Crystal & Symmetry & Case & Theory & Remark & Result & measured \\
\hline
anosovite-type tantalum(V) nitride & - & Ti_i defect & HSE & a lower state may be missing; less sure for a partly filled d or f shell; this method missed its lab check & ε(4+/3+) − Ev 1.37 eV; Ec − ε(4+/3+) 0.90 eV; ε(3+/2+) − Ev 1.71 eV; Ec − ε(3+/2+) 0.56 eV & - \\
W vacancy–H adatom complex in freestanding monolayer 2H-WSe2 & - & - & r²SCAN+rVV10 with spin–orbit coupling & such values missed their lab check & ε(1−/2−) − Ev 1.64 eV; Ec − ε(1−/2−) -0.23 eV; ε(-1/-2) − E_vac -3.45 eV & - \\
silicon-I & - & Ag_i defect & r²SCAN with HSE06 band edges + a hydrogenic model with r²SCAN's band mass & a lower state may be missing; less sure for a partly filled d or f shell & ε(1+/0) − Ev 1.11 eV; Ec − ε(1+/0) 0.03 eV & - \\
monoclinic hafnium oxide & - & Ag_i defect, net magnetization 1 μB (q = 0), 0 μB (q = -1) & DD-r²SCAN & one charge is never the lowest (negative U) & ε(0/1−) − Ev 5.14 eV; Ec − ε(0/1−) 1.44 eV & - \\
interstitial oxygen in amorphous InGaZnO4 & - & peroxide when q = 0, with d(O–In) = 2.16, 2.40 Å for one O, d(O–Ga) = 1.86 Å and d(O–In) = 2.24 Å for the other & HSE & a learned potential made the glass; not checked against measurements, and a related check on crystals missed; one site in one model & ε(0/2−) − Ev 1.11 eV & - \\
3C-silicon carbide & - & Er_Si defect & DD-RSH-CAM & this method missed its lab check; 4f levels left out & ε(1+/0) − Ev 0.51 eV; Ec − ε(1+/0) 1.93 eV; ε(0/1−) − Ev 1.08 eV; Ec − ε(0/1−) 1.37 eV & SiC (4H, P63mc): defect level above the valence band = 0.75 eV (for Er, donor, DLTS); SiC (6H, P63mc): defect level above the valence band = 0.78 eV (for Er, donor, DLTS) \\
alpha-quartz silica & - & H_i–O_i center, spin magnetic moments of 0 and 1 μB in charge states +1 and 0, respectively, metastable in charge state 0 & HSE & - & ε(1+/0) − Ev 2.34 eV; Ec − ε(1+/0) 5.49 eV & - \\
vacancy–substitutional complex V_S–Ru_Mo in a freestanding 2H-MoS2 sheet & - & - & HSE & such values missed their lab check & ε(1+/0) − Ev 0.39 eV; Ec − ε(1+/0) 1.83 eV; ε(+1/0) − E_vac -5.98 eV; ε(0/1−) − Ev 1.86 eV; Ec − ε(0/1−) 0.36 eV; ε(0/-1) − E_vac -4.51 eV & - \\
β-silicon nitride & - & C_Si–V_N center, most favourable atomic arrangement for each defect charge & r²SCAN & not checked against measurements & ε(3+/1+) − Ev 0.15 eV; ∂(ε(+3/+1) − E_VBM)/∂P -26 meV/GPa; linear pressure coefficient of E_CBM − ε(+3/+1) 40 meV/GPa & - \\
α-alumina & - & S_O defect, spin magnetic moments of 1 and 0 μB in charge states +3 and +2, respectively, metastable in charge state +3 & r²SCAN & one charge is never the lowest (negative U); one charge would lose its carrier to a band; this method missed its lab check & ε(3+/2+) − Ev -0.20 eV; Ec − ε(3+/2+) 7.35 eV & - \\
pair of neighboring Se vacancies in the same atomic plane of a freestanding GaSe monolayer & - & - & r²SCAN+rVV10 with spin–orbit coupling & such values missed their lab check & ε(0/1−) − Ev 1.39 eV; Ec − ε(0/1−) 1.18 eV; ε(0/-1) − E_vac -4.67 eV; ε(1−/2−) − Ev 2.33 eV; Ec − ε(1−/2−) 0.24 eV; ε(-1/-2) − E_vac -3.73 eV & - \\
Si substituting for Mo in free-standing monolayer 2H-MoSe2 & - & - & HSE & a charge is only barely stable; such values missed their lab check & ε(1+/0) − Ev 0.04 eV; Ec − ε(1+/0) 1.93 eV; ε(+1/0) − E_vac -5.68 eV; ε(1−/2−) − Ev 1.88 eV; Ec − ε(1−/2−) 0.09 eV; ε(-1/-2) − E_vac -3.84 eV & - \\
free-standing 1T-HfSe2 monolayer with Nb at the Hf site & - & - & r²SCAN+rVV10 with spin–orbit coupling & depends on the cell's size; such values missed their lab check & ε(1−/2−) − Ev 1.04 eV; Ec − ε(1−/2−) -0.26 eV; ε(-1/-2) − E_vac -4.68 eV & - \\
rhombohedral yttrium oxyfluoride & R-3m, #166 & Sb_Y defect & G0W0 from r²SCAN + r²SCAN relaxation energies & the host's gap may be too narrow; not converged with the cell's size; not checked against measurements & ε(2+/0) − Ev 2.77 eV & - \\
free-standing 1T-SnSe2 monolayer with Al at the Sn site & - & - & HSE & one charge is never the lowest in HSE06 (negative U); such values missed their lab check & ε(1+/0) − Ev 1.01 eV; Ec − ε(1+/0) 0.51 eV; ε(+1/0) − E_vac -5.56 eV; ε(0/1−) − Ev 0.39 eV; Ec − ε(0/1−) 1.13 eV; ε(0/-1) − E_vac -6.19 eV & - \\
gamma-indium monoselenide & R3m, #160 & Mo_i defect & r²SCAN+rVV10 with HSE06 band edges & a lower state may be missing; less sure for a partly filled d or f shell; a charge may not be stable; an unsure finite-size correction & ε(3+/2+) − Ev 0.29 eV; Ec − ε(3+/2+) 0.86 eV & - \\